First-principles data

r2SCAN run on PdS2F (space group C2221) finished: wavenumber of the lowest-lying optical phonon at the Brillouin zone centre (negative if imaginary) = 107.6 cm^-1
PBEsol run on CaMg2S3 (space group P-3m1) finished: wavenumber of the lowest-lying optical phonon at the Brillouin zone centre (negative if imaginary) = 129.4 cm^-1, direction-averaged optical dielectric constant = 5.471, directionally averaged lattice thermal conductivity κL at room temperature = 9.954 W/m-K, phonon thermal conductivity perpendicular to the c-axis at room temperature = 9.872 W/m-K, lattice thermal conductivity in the c direction at room temperature = 10.12 W/m-K, orientation-averaged phonon thermal conductivity at room temperature for isotopically pure material = 10.31 W/m-K
PET-OMat-S (machine-learned potential) run on Ti2MnRu (space group Fm-3m) finished: wavenumber of the lowest-lying optical phonon at the Brillouin zone centre (negative if imaginary) = 216.3 cm^-1
PET-OMat-S (machine-learned potential) run on Ca2InNi2 (space group Immm) finished: wavenumber of the lowest-lying optical phonon at the Brillouin zone centre (negative if imaginary) = 104.0 cm^-1
PET-OMat-S (machine-learned potential) run on PdPtAuCu2 (space group Cm) finished: wavenumber of the lowest-lying optical phonon at the Brillouin zone centre (negative if imaginary) = 90.02 cm^-1
MACE-MPA-0 (machine-learned potential) run on ZrMoNi2Ge4 (space group P4mm) finished: wavenumber of the lowest-lying optical phonon at the Brillouin zone centre (negative if imaginary) = 99.08 cm^-1
HSE06 run on TaAu5 (space group C2/m), +3% isotropic strain within the (001) plane finished: wavenumber of the lowest-lying optical phonon at the Brillouin zone centre (negative if imaginary) = 39.79 cm^-1
PBEsol run on TiTaCr4 (space group F-43m), +1% isotropic strain within the (110) plane finished: wavenumber of the lowest-lying optical phonon at the Brillouin zone centre (negative if imaginary) = 172.1 cm^-1
HISS run on YSi2 (yttrium disilicide) (space group P6/mmm), uniaxial ε_[1-100] = +3.6%, ε⊥ = 0 finished: wavenumber of the lowest-lying optical phonon at the Brillouin zone centre (negative if imaginary) = 115.4 cm^-1
r2SCAN run on In3Ga2AsSb4 (space group R3m), -1.5% uniaxial strain along [0001] finished: wavenumber of the lowest-lying optical phonon at the Brillouin zone centre (negative if imaginary) = 27.48 cm^-1
Stillinger-Weber (force field) run on Cd3Hg2Zn2Te7 (space group R3m) finished: wavenumber of the lowest-lying optical phonon at the Brillouin zone centre (negative if imaginary) = 18.80 cm^-1
PBEsol+D3(BJ) run on CsCdSb (space group P63/mmc) finished: wavenumber of the lowest-lying optical phonon at the Brillouin zone centre (negative if imaginary) = 30.58 cm^-1